Simulation summary

Crystal & System & Theory & Remark & net Bader charge on the Ga atom involved in the reaction at the transition state [e] & net Bader charge on the As atom involved in the reaction at the transition state [e] \\
\hline
bare GaAs(110) & etch step *GaF + F2(g) → *GaF-F + F (on 1 As), where F is shared with Ga (F2 splitting its F-F bond; once the site has reacted with 1 F2), 1.35 nm² cell & r2SCAN+rVV10 & the molecule first splits at other atoms; the saddle covers only a later part of the step; charges from the smooth valence density & 1.19 & 0.18 \\